r2SCAN run on Rb2SnF8 [C2/m] finished: mean atomic volume = 18 Å³ per atom